Simulation summary

When HfPtSSe3 (No. 6) is calculated with BEEF-vdW, the Hill-averaged shear modulus GH is 12.78 GPa, the polycrystalline Young's modulus (Hill) is 31.87 GPa and the VRH Poisson's ratio is 0.247.
We ran PET-OMat-S (machine-learned potential) on V2Fe (P-3m1) and found that its Hill-averaged shear modulus GH is 85.59 GPa, its polycrystalline Young's modulus (Hill) is 224.3 GPa, its C11 is 302.6 GPa, its C12 is 133.9 GPa, its C13 is 153.5 GPa and its C33 is 289.7 GPa.
When ordered Sr0.8Ba0.2O (No. 87) is calculated with MACE-MPA-0 (machine-learned potential), the Hill-averaged shear modulus GH is 50.82 GPa, the polycrystalline Young's modulus (Hill) is 126.2 GPa, the C11 is 153.2 GPa, the C12 is 48.05 GPa, the C13 is 44.79 GPa and the C33 is 151.3 GPa.
When MnNi2 (No. 63) is calculated with MACE-MPA-0 (machine-learned potential) (remark: not the ground state), the Hill-averaged shear modulus GH is 53.48 GPa, the polycrystalline Young's modulus (Hill) is 142.4 GPa, the VRH Poisson's ratio is 0.332, the longitudinal wave speed cL in a polycrystal is 5.085 km s⁻¹, the speed of sound (shear waves, polycrystal) is 2.553 km s⁻¹ and the Debye temperature from elastic wave velocities is 376.3 K.
We ran MACE-MPA-0 (machine-learned potential) on NTaW (No. 129) and found that its Hill-averaged shear modulus GH is 98.71 GPa, its polycrystalline Young's modulus (Hill) is 268.3 GPa, its C11 is 451.4 GPa, its C12 is 300.6 GPa, its C13 is 241.6 GPa and its C33 is 403.7 GPa.
When TiSiSe (P4/nmm) is calculated with PET-OMAD-S (machine-learned potential), the Hill-averaged shear modulus GH is 78.40 GPa, the polycrystalline Young's modulus (Hill) is 192.3 GPa, the C11 is 218.9 GPa, the C12 is 94.53 GPa, the C13 is 74.79 GPa and the C33 is 152.1 GPa.
When CdPb4S2Se3 (No. 166) (at the lattice parameters of Pb4MgS2Se3) is calculated with DFT (PBEsol), the Hill-averaged shear modulus GH is 26.72 GPa, the polycrystalline Young's modulus (Hill) is 70.20 GPa, the C11 is 95.82 GPa, the C12 is 43.66 GPa and the C13 is 49.83 GPa.
When ordered Hf0.5Zr0.5Ag2 (No. 71) is calculated with MACE-MPA-0 (machine-learned potential), the Hill-averaged shear modulus GH is 41.85 GPa, the polycrystalline Young's modulus (Hill) is 110.8 GPa, the VRH Poisson's ratio is 0.324, the longitudinal wave speed cL in a polycrystal is 3.985 km s⁻¹, the speed of sound (shear waves, polycrystal) is 2.033 km s⁻¹ and the Debye temperature from elastic wave velocities is 253.4 K.